Computed values

We ran r2SCAN+rVV10 on TiNbMo2 in Imm2 and found that its density of states within about 0.2 eV of the Fermi level is 0.802 states/eV per atom and its mean Fermi velocity is 4.485 10⁵ m/s.
We ran DFT (PBE) on a (111)-oriented slab of Co (cobalt) (thickness ~8 Å, Ni replacing the outermost Co atoms) and found that its density of states within about 0.2 eV of the Fermi level is 1.396 states/eV per atom, its spin polarisation near the Fermi level is -76.96 % and its largest spin moment on one atom is 1.692 μB.
We ran DFT (PBE) on LaPd2Sb2(100) in P4/nmm (9.4 Å thick film) and found that its density of states within about 0.2 eV of the Fermi level is 0.564 states/eV per atom.
When RuPdNiSi6(100) in I4mm (3.9 Å thick film) is calculated with DFT (PBEsol), the density of states within about 0.2 eV of the Fermi level is 0.524 states/eV per atom.
We ran r2SCAN meta-GGA on rock-salt zirconium nitride(001) in Fm-3m (15.9 Å thick film) and found that its density of states within about 0.2 eV of the Fermi level is 0.316 states/eV per atom.
We ran DFT (PBE) on the (10-10) surface plane of silver subfluoride (Ag2F) (12.7 Å thick film) and found that its density of states within about 0.2 eV of the Fermi level is 0.118 states/eV per atom.
When Cd3SSe2 in P-3m1 is calculated with DFT (PBEsol) (remark: doubtful), the density of states within about 0.2 eV of the Fermi level is 0.157 states/eV per atom.
When TiZr2N3 in P-3m1 is calculated with AM05, the density of states within about 0.2 eV of the Fermi level is 0.351 states/eV per atom.
When Ba2N (dibarium nitride) in R-3m is calculated with DFT (PBEsol), the density of states within about 0.2 eV of the Fermi level is 0.666 states/eV per atom and the mean Fermi velocity is 2.808 10⁵ m/s.
When monoclinic copper(II) fluoride(001) (9.4 Å thick film) is calculated with DFT (PBE), the density of states within about 0.2 eV of the Fermi level is 0.786 states/eV per atom.
When Mo2Fe in Fmmm is calculated with PW91, the density of states within about 0.2 eV of the Fermi level is 0.688 states/eV per atom, the mean Fermi velocity is 5.344 10⁵ m/s, the spin polarisation near the Fermi level is 10.38 % and the largest spin moment on one atom is 2.274 μB.
When ThCd2(11-20) in P6/mmm (15.1 Å thick film) is calculated with DFT (PBEsol) (remark: doubtful), the density of states within about 0.2 eV of the Fermi level is 0.939 states/eV per atom.
When the (10-10) surface plane of NiAl (nickel monoaluminide) in R-3m (4.7 Å thick film) is calculated with DFT (PBEsol), the density of states within about 0.2 eV of the Fermi level is 0.703 states/eV per atom.
When B2 AgCd(110) (9.4 Å thick film) is calculated with DFT (PBEsol) (remark: doubtful), the density of states within about 0.2 eV of the Fermi level is 0.318 states/eV per atom.
We ran DFT-LDA on a (100)-oriented slab of Au3In (thickness ~7 Å, Li replacing the outermost Au atoms) and found that its density of states within about 0.2 eV of the Fermi level is 0.478 states/eV per atom.
We ran DFT (PBE) on the (10-10) surface plane of sudburyite (palladium antimonide) in P63/mmc (10.6 Å thick film) and found that its density of states within about 0.2 eV of the Fermi level is 0.640 states/eV per atom.